Simulation summary

[DFT (r2SCAN)] InAlP2 (P-4m2) with Cd on 3.12% of the Al sites (3.4×10²⁰ cm⁻³), ordered alloy, periodic array of neutral dopants, at the undoped r2SCAN lattice, no spin-orbit coupling (remark: not checked against measurements): energy shift of the top of the valence band on doping, with the cores of the host atoms lined up = 0.059 eV, spectral weight retained by the valence band edge = 90 %, VBM weight on Cd = 1.9 %, dopant-induced CB edge shift (host-core reference) = 0.027 eV, conduction-band-edge spectral weight after doping = 98 %, Cd character of the CBM = 0.4 %
[DFT (r2SCAN)] Si-substituted Zn2SnO4 (P4122) (6.25% Sn-site substitution, [Si] = 7.7×10²⁰ cm⁻³), periodic dopants in the neutral charge state, lattice vectors of the r2SCAN-relaxed undoped host, spin-orbit effects omitted (remark: not checked against measurements): energy shift of the top of the valence band on doping, with the cores of the host atoms lined up = 0.014 eV, spectral weight retained by the valence band edge = 98 %, VBM weight on Si = 0.0 %, dopant-induced CB edge shift (host-core reference) = 0.012 eV, conduction-band-edge spectral weight after doping = 100 %, Si character of the CBM = 0.6 %